{"compound": "In(101) deposited on Sn-terminated SrSnO3(010)", "method": "r2SCAN+rVV10", "remark": "this method failed a lab check: a work of adhesion's change between two substrates", "W_sep [J/m^2]": 1.15, "metal–substrate work of adhesion Wa (not exceeding 2σ_metal) [J/m^2]": 1.03, "Young–Dupré contact angle [deg]": 0}